Computed values

formula & symmetry & case & functional & remark & result \\
\hline
amorphous 2:1:1 indium-gallium-zinc oxide & - & O atom (neighbours Ga at 1.80 Å (which has 4 O), In at 2.05 Å (6 O), In at 2.16 Å (6 O); 2.2 Å from the defect) at an O vacancy (charge +2; the missing O was bonded to 1 In and 2 Ga; nearest metals Ga at 2.3 Å, In at 2.5 Å, Ga at 2.6 Å, In at 3.1 Å and In at 3.6 Å), 1 eV broadening, energy scale calibrated to ZnO's measured peak & LAK with a full core hole on r2SCAN geometries & such values missed their lab check; a learned potential made the glass & photon energy at which the O K-edge absorption cross section first reaches 0.25 Mb 532.22 eV; absorption-weighted mean photon energy ⟨E⟩ at the O K edge from 528 to 548 eV 538.42 eV; energy of the 1st of 2 peaks in the oxygen K-edge X-ray absorption spectrum 534.7 eV; position of the 2nd of 2 oxygen K-edge absorption peaks 545.7 eV \\
a single Bi adatom on bare ZrN(100) & - & unreacted with the surface & r2SCAN+rVV10 & this method missed its lab check & adsorption energy relative to the isolated gas-phase atom (positive = exothermic) 2.99 eV \\
perovskite SrZrO3 with 2 Y for Zr and 1 O vacancy in 8 formula units & - & lowest arrangement found, stress-free, space group Pm, pseudocubic axes a ≤ b ≤ c, single domain at 0 K and fixed strain & PBEsol & not checked against measurements; the cell is polar, so this may be a frozen ferroelectric's response & large-signal permittivity along a over ±1 MV/cm 44.1; induced dipole moment per unit volume along a at 1 MV/cm 3.82 μC cm⁻²; capacitive energy density at an a-axis electric field of 1 MV/cm 1.90 J/cm³ \\
amorphous 3:1:1 indium-gallium-zinc oxide & - & O atom (of a hydroxyl; neighbours Ga at 1.88 Å (which has 4 O), Ga at 2.02 Å (5 O); H at 0.975 Å; 0.97 Å from the defect) at interstitial H (charge -1; as a hydroxyl; nearest metals Ga at 2.4 Å, Ga at 2.4 Å, In at 3.0 Å, In at 3.0 Å and Zn at 3.3 Å) & r2SCAN & not checked against measurements; a learned potential made the glass; metals trap two of the electrons, and in HSE06 such forms are almost never as stable as charge +1; includes a lasting rearrangement of the glass; without the cell's charged background, about 0.2 eV higher per unit of positive charge; with the core hole its sign may differ & initial-state contribution to the O 1s binding energy shift from the average over O atoms in the defect-free film 0.18 eV; O 1s binding energy shift without final-state effects, relative to the same atom in the absence of the defect -0.14 eV \\
O vacancy near the interface of SiO$_{2}$ on the ±c polar faces of 4H-SiC & - & 3.5 Å into the amorphous SiO2 from interface 1, the Si face, (0001), of 4H-SiC against SiO2, total charge 0, reaction: Si-Si + HF → Si-F + H-Si & r2SCAN & one path at one site in one model; only one step of a longer route, starting from an intermediate; not checked against measurements & energy of the reaction-path starting point relative to the neutral site and HF at infinite separation 0.15 eV; ΔE$_{TS}$ vs. neutral site + HF(g) 0.85 eV; final-state energy on the reaction path, measured from the unreacted neutral site and isolated HF -2.42 eV \\
molybdenite (molybdenum(IV) sulfide) & No. 194 & point defect Si$_{S}$ & DD-RSH-CAM & not converged with the cell's size & classical ΔE$_{b}$ for nonradiative electron capture at charge 0 1.89 eV \\
ZnSnO$_{3}$ with an amorphous structure & - & reaction Zn-O + H2 → Zn-H + H-O of one molecule with one Zn-O bond, mean over 3 typical bonds & rev-vdW-DF2 on r2SCAN+rVV10 geometries & barely checked against measurements; a learned potential made the glass; probably about 0.2 eV too low, to judge by coupled cluster on molecules; the search is unsure in glasses with a metal; reducing the cations instead may be far more favourable; at some sites the attacked bond doesn't fully break; a higher saddle may lie on the way; at some sites a higher saddle may lie on the way; at some sites the energy may include a settling of the glass & E(TS) − E(free molecule) − E(empty glass) 1.77 eV \\
amorphous Al2O3 between W(110) electrodes with 6.2 more O per nm² & - & F on O's site (1.8 Å into the amorphous Al2O3 from the electrode's outer plane; nearest its centre are F at 0.0 Å, Al at 1.8 Å and W at 2.1 Å) in a stack & PBEsol on r2SCAN geometries & atoms' shifts narrowly missed their lab check; one small model of the interface; the stack has a lower, rebuilt form; includes a wider rearrangement of the stack; atoms move off their sites & Al 2p ΔBE due to the defect (initial state, single atom, r = 1.8 Å from the defect centre) -0.01 eV; W 4f ΔBE due to the defect (initial state, single atom, r = 2.1 Å from the defect centre) -0.22 eV; defect-induced initial-state O 1s binding-energy shift for one atom 2.4 Å from the defect center (lower-valued of 2 site types at that distance) -0.51 eV; defect-induced O 1s BE shift without final-state effects (one atom 2.4 Å from the defect center, higher signed value of the 2 site types there) -0.30 eV; Al 2p ΔBE due to the defect (initial state, single atom, r = 2.5 Å from the defect centre) 0.12 eV; O 1s ΔBE due to the defect (initial state, single atom, r = 2.6 Å from the defect centre) 0.00 eV \\
amorphous In-Ga oxide (In:Ga = 1:5) & - & In atom (bonded to 4 O; 2.86 Å from the defect) at an O vacancy (charge +2; the missing O was bonded to 1 In and 2 Ga; nearest metals Ga at 2.2 Å, Ga at 2.4 Å, Ga at 2.8 Å, Ga at 2.8 Å and In at 2.9 Å) & HSE06 on r2SCAN geometries & such values missed their lab check, which had only other elements; a learned potential made the glass & quadrupole coupling constant C_Q of ¹¹⁵In -395 MHz \\
hexagonal La2O3 & P-3m1 & N on O's site next to interstitial H, charge -1, spin 1/2, on the O site with 6 La at a mean 2.73 Å, about C3v symmetry, nucleus: La with 7 O at 2.33 to 2.75 Å, 5.87 Å from the atom with the most spin, mean of 3 alike & DD-PBE0 on HSE06 geometries & hardly checked against measurements for such a metal; this charge is never the stable one; the orbital term is left out, and may be large; the isotropic part lacks core polarization & A$_{iso}$(¹³⁹La) 12.4 MHz; anisotropic ¹³⁹La hyperfine coupling constant b (A∥ = a + 2b) -0.25 MHz \\
single Ru atom adsorbed on the H-passivated Si(100)-2×1 surface with one H per dimer atom & - & - & PBEsol & the same calculation in r2SCAN+rVV10 missed its lab check on metal adatoms; the adatom is metastable, as it's lower once it enters or rearranges the surface; it lies within the top layers, so is no ordinary adatom; functionals disagree on its spin & E$_{ads}$ (vs. isolated atom, negative = bound) -5.867 eV \\
monoclinic HfO2 & P21/c & In on Hf's site next to In on Hf's site, charge 0, atom: In with 6 O at 2.08 to 2.31 Å, part of the defect & r2SCAN ΔSCF & such values missed their lab check, which had only other elements & In 3d XPS chemical shift vs. In on the Hf site (q = -1) 0.47 eV; initial-state component of the In 3d XPS chemical shift, referenced to indium substituting for hafnium in the -1 charge state 0.50 eV; final-state contribution to the In 3d core-level shift relative to In on the Hf site in charge state -1 -0.03 eV \\
Al at a Mo site of the coincidence interface joining the (110) face of tetragonal MoSi$_{2}$ to the (0001) face of β-Si$_{3}$N$_{4}$ & - & one solute atom per 0.53 nm², matched at 3:1 surface cells, rotated by 29.9°, Si3N4 strained by 3.1% and 2.8% & PBEsol & not checked against measurements; an idealized interface, with no sites tried inside the Si3N4 & segregation energy at the most stable site, relative to a substitutional site in bulk MoSi$_{2}$ (negative = favorable segregation) -2.89 eV \\
the reaction CH3N* → CH2N* + H* on Pt(111) & - & - & harmonic transition-state theory on optB88-vdW//rev-vdW-DF2 & the same calculation in rev-vdW-DF2 missed its lab check on barriers & log10(k$_{1}$/s⁻¹), forward step, T = 200 °C 0.8; log10(k$_{1}$/s⁻¹), forward step, T = 300 °C 3.0; log10(k$_{1}$/s⁻¹), forward step, T = 400 °C 4.5; log10 of the backward rate constant in site⁻¹ s⁻¹ at 300 °C and unit coverages 4.9 \\
subsurface interstitial N under the Ru(10-10) surface & - & the most weakly bound atom of an adsorbed layer of 10.1 N atoms/nm² (7 per cell), with the others left on the surface, most stable site 2.15 to 4.3 Å deep & rev-vdW-DF2 & this method missed its lab check on pure metals; reference state: metastable, as a structure with two adatoms bonded lies lower & energy relative to adsorbed N 1.54 eV \\
AlSc & No. 221 & indium diffusing by the vacancy mechanism, on Al's site, paired with a vacancy of Al & r2SCAN & not checked against measurements; an upper bound; activation energies built on it missed their lab check & E$_{m}$ (3D) 2.72 eV; peak energy of the highest impurity–vacancy exchange step, measured from the most strongly bound impurity–vacancy pair 2.57 eV \\
gas-phase abstraction Ru(MeCp)2 + Cl → Ru(cyclo[C(CH2)CHCHCHCH])(MeCp) + HCl & - & - & PBE0-D3(BJ)//ωB97X-D3(BJ) & the same calculation in ωB97M-V missed its lab check on transition metals' reaction enthalpies & ΔH of reaction at 298 K -48.8 kJ mol⁻¹ \\
Na$_{2}$Si$_{2}$O$_{5}$ with an amorphous structure & - & reaction Si-O + HF → Si-F + H-O of one molecule with one Si-O bond, at one 1.57 Å bond picked for a low transition state, with the attacked Si bonded to 4 O, and the leaving O to 1 Si and 3 Na at angles of 94°, 99° and 127° to the bond & transition-state theory on r2SCAN+rVV10 & not checked against measurements; a learned potential made the glass; other bonds change too; the search is unsure in glasses with a metal; rough, as the saddle's unstable mode wasn't resolved; the attacked bond doesn't fully break; a higher saddle may lie on the way; no tunnelling or back reaction & decadic logarithm of the rate in s⁻¹, normalised per bond, with the dissolved molecules in equilibrium with 1 bar of gas at 400 °C 10.8; decadic logarithm of the rate in s⁻¹, normalised per bond, with the dissolved molecules in equilibrium with 1 bar of gas at 900 °C 8.6 \\
wurtzite ZnO with indium substituted on 8.33% of cation sites and a compensating cation-vacancy concentration of 4.17% of cation sites & - & stress-free, one quasi-random Zn42In4O48 cell, uniform polarization reversal through the layered hexagonal structure & LDA & the same calculation in r2SCAN+rVV10 missed its lab check; real films switch at far lower fields & intrinsic E$_{c}$ from the steepest slope of the path (forward) 13.5 MV/cm; intrinsic coercive field from max. dE/dP along the path, backward switching 13.8 MV/cm \\
gaseous Ga(NEt2)3 & - & name: tris(diethylamido)gallium & binary-encounter-Bethe (BEB) theory on G0W0 levels//ωB97X-D3(BJ) & this method missed its lab check & peak value of the total electron ionisation cross-section Q$_{ion}$ 46.9 Å² \\
LiNbO3-type lithium metatantalate & - & point defect Br$_{O}$, with the pure elements as reservoirs & rev-vdW-DF2 with HSE06 band edges & not checked against measurements & defect formation energy with E$_{F}$ halfway between the VBM and CBM 4.08 eV; stable charge state q at midgap E$_{F}$ 1 e \\
the gas-phase ligand exchange Sn(N(CH3)2)4 + Zn(C2H5)2 → Sn(N(CH3)2)3(C2H5) + Zn(N(CH3)2)(C2H5) & - & - & ωB97X-D3(BJ) & - & entropy change from separated reactants to the transition state on the singlet potential energy surface at 298 K and 1 bar -221.7 J/(mol K); ZPVE term in the enthalpy barrier for the singlet channel with respect to infinitely separated reactants 9.2 kJ mol⁻¹ \\
reaction Ni(EtCp)2(g) + 37/2 O2(g) → Ni(s) + 14 CO2(g) + 9 H2O(g) & - & - & rev-vdW-DF2 & this method missed its lab check, putting depositions too far uphill & electronic reaction energy ΔE$_{r}$ -77.09 eV; ΔG$_{rxn}$ (200 °C, each gas at 1 bar) -78.50 eV; ΔG$_{rxn}$ (300 °C, each gas at 1 bar) -78.89 eV; ΔG$_{rxn}$ (400 °C, each gas at 1 bar) -79.28 eV \\
hydroxylated rutile SnO2(110), with 4.7 terminal OH and 4.7 bridging OH per nm² & - & ordered monolayer of the aminosilane C14H16F17NSi (O-H* + R-SiMe2(NMe2) → O-SiMe2R* + HNMe2, R = 1H,1H,2H,2H-perfluorodecyl), 3.11 molecules per nm², 2 per cell & rev-vdW-DF2 & this kind of calculation missed its lab check; sensitive to the slab's thickness; such tilts were far too large & average tilt of the tails away from the perpendicular to the surface 28.5 ° \\